Crystal & Symmetry & System & Method & Result \\
\hline
RuCuAl₄(11-20) surface & R-3m & 6.2 Å film & revPBE & electronic density of states near the Fermi level (within about 0.2 eV) 0.646 states/eV per atom \\
CoAgAl & P3m1 & (11-20) surface, 4.2 Å film & DFT-PBEsol & electronic density of states near the Fermi level (within about 0.2 eV) 0.948 states/eV per atom; spin polarization near the Fermi level -36.24 %; highest spin magnetic moment among all atomic sites 1.687 μB \\